Computed values

Task: estimate the AM05 result for BiSr4Te2Br (100) (I4/mmm, No. 139) (13.2 Å film).
Answer: calculated energy gap 1.45 eV

Task: estimate the HSE06 result for Sr2Nb2O7 (Cmcm).
Answer: calculated energy gap 3.80 eV
As measured, Sr2Nb2O7 (layered perovskite, Cmc21) has a band gap of 4.0 eV.